First-principles data

PBE0-D3(BJ) on r²SCAN+rVV10 geometries predicts that the reaction W-O + NH3 → W-NH2 + H-O of one molecule with one W-O bond in amorphous WO3 (at one 1.94 Å bond picked for a low transition state, with the attacked W bonded to 5 O, and the leaving O to 2 W at an angle of 105° to the bond) (remark: barely checked against measurements; a learned potential made the glass; other bonds change too; its cells are open ones, with large voids; probably about 0.2 eV too low, to judge by coupled cluster on molecules; the search is unsure in glasses with a metal; counted from a lower form of the glass) has an energy of the activated complex relative to the free gas and the bare glass of -0.88 eV.